With PET-MAD-S 1.6 (machine-learned potential), we obtain for Ca1 Ge1 Sr1 (#189) an enthalpy of formation of -0.7 eV atom⁻¹. With optB86b-vdW, we obtain for Au10 Cu1 Pd1 (#12) (remark: doubtful: it includes the strain energy of another functional's geometry) an enthalpy of formation of 0.0 eV atom⁻¹. With BLYP+D3, we obtain for Bi4 Sb2 Se9 (#12) (remark: doubtful: it includes the strain energy of another functional's geometry) an enthalpy of formation of -0.3 eV atom⁻¹. With PET-OMAD-S (machine-learned potential), we obtain for C1 N1 Nb2 (#44) an enthalpy of formation of -0.8 eV atom⁻¹. With r²SCAN+D3(BJ), we obtain for Se3S5 (P1) an enthalpy of formation of 0.0 eV atom⁻¹. With rMS-RPBEl, we obtain for MnIr5 (Cmmm) (remark: doubtful: it includes the strain energy of another functional's geometry) an enthalpy of formation of -0.1 eV atom⁻¹. With r²SCAN+D4, we obtain for Bi1 Sb1 Se2 Te1 (#160) (remark: doubtful: it includes the strain energy of another functional's geometry) an enthalpy of formation of -0.3 eV atom⁻¹. Calculations on Ba3 Ga4 Si2 (#12) with MS-PBEl (remark: doubtful: it includes the strain energy of another functional's geometry) yield an enthalpy of formation of -0.5 eV atom⁻¹. With PBEsol, we obtain for Ag1 O2 Tl1 (#166) an enthalpy of formation of -0.5 eV atom⁻¹. With PBEsol, we obtain for Au3 Pt4 (#166) an enthalpy of formation of 0.0 eV atom⁻¹. Calculations on S4 Zr5 (#87) with PBEsol yield an enthalpy of formation of -1.4 eV atom⁻¹. With SCAN+rVV10, we obtain for Pd2NiSb6 (P-31m) (remark: doubtful: it includes the strain energy of another functional's geometry) an enthalpy of formation of -0.3 eV atom⁻¹. With AM05, we obtain for Ga2 Zr1 (#65) (remark: doubtful: it includes the strain energy of another functional's geometry) an enthalpy of formation of -0.6 eV atom⁻¹. With PBEsol, we obtain for BaPb4Te2S3 (Imm2) an enthalpy of formation of -0.7 eV atom⁻¹. With PET-OMat-S (machine-learned potential), we obtain for Co5RuNi6Cu3 (P31m) an enthalpy of formation of 0.0 eV atom⁻¹. Calculations on Ag8 Au1 Pt2 (#12) with WC (remark: doubtful: it includes the strain energy of another functional's geometry) yield an enthalpy of formation of 0.0 eV atom⁻¹. When BaSi2 (Pnma) is measured, the formation enthalpy is -36.6 kcal/mol (298 K). Calculations on barium silicide (#191) with r²SCAN+SOC yield an enthalpy of formation of -0.4 eV atom⁻¹. With HSE06, we obtain for Al3 Co1 La3 Si2 (#189) (remark: doubtful: it includes the strain energy of another functional's geometry) an enthalpy of formation of -0.6 eV atom⁻¹. Calculations on Cd1 Cu1 Mg1 Si2 Ti2 Zn2 (#38) with PET-MAD-S 1.6 (machine-learned potential) yield an enthalpy of formation of -0.2 eV atom⁻¹. Calculations on Co1 Hf3 Nb2 Sb2 Ti1 (#38) with OFR2 yield an enthalpy of formation of -0.4 eV atom⁻¹. Calculations on Fe1 Ni2 Rh8 Ru1 (#8) with r²SCAN yield an enthalpy of formation of 0.0 eV atom⁻¹. Calculations on Ge2 N8 Si1 Sn3 (#8) with SevenNet-l3i5+D3(BJ) (machine-learned potential) yield an enthalpy of formation of -0.1 eV atom⁻¹. With r²SCAN+SOC, we obtain for Al1 Rh5 (#65) (remark: doubtful: it includes the strain energy of another functional's geometry) an enthalpy of formation of -0.3 eV atom⁻¹. With BEEF-vdW, we obtain for Mo1 N3 Zr2 (#12) (remark: doubtful: it includes the strain energy of another functional's geometry) an enthalpy of formation of -1.2 eV atom⁻¹. With r²SCAN, we obtain for MgIn5O8 (F-43m) an enthalpy of formation of -1.9 eV atom⁻¹. With LDA, we obtain for Co1 Cu2 Pt2 (#166) (remark: doubtful: it includes the strain energy of another functional's geometry) an enthalpy of formation of 0.0 eV atom⁻¹. Calculations on O6 Sn1 Sr2 Ti1 (#225) with SevenNet-l3i5 (machine-learned potential) yield an enthalpy of formation of -2.7 eV atom⁻¹. Calculations on Co1 V5 (#65) with PBEsol yield an enthalpy of formation of -0.1 eV atom⁻¹. Calculations on RbLiH2Br4 (I222) with PBEsol yield an enthalpy of formation of -1.1 eV atom⁻¹. Calculations on Al1 Co1 Ge1 (#129) with optB86b-vdW (remark: doubtful: it includes the strain energy of another functional's geometry) yield an enthalpy of formation of -0.3 eV atom⁻¹. Calculations on Br1 Cu2 Ga4 I1 S6 (#1) with r²SCAN yield an enthalpy of formation of -0.8 eV atom⁻¹. Calculations on Mg4HgSeTe4 (I-4) with PBEsol yield an enthalpy of formation of -0.8 eV atom⁻¹.